Simulation summary

rev-vdW-DF2 predicts that atomic Ni adsorbed on Al/Ni-terminated NiAl(110) precovered with 2.1 I per nm² (supercell area of 0.94 nm²) has a shortest interfacial Ni–Al bond, adsorbate Ni to surface Al of 2.32 Å and a shortest bond between an Ni atom of the adsorbate and an Ni atom of the surface of 2.68 Å.